| Formula | Method | Remark | Electron barrier [eV] | Hole barrier [eV] |
|---|---|---|---|---|
| Ti2Cu3 on Si(001) | r2SCAN with HSE06 band edges | this method failed its lab check | 0.36 | 0.76 |
| Hf2Si on a Si (111) substrate, with interfacial N | r2SCAN with HSE06 band edges | this method failed its lab check | 0.49 | 0.63 |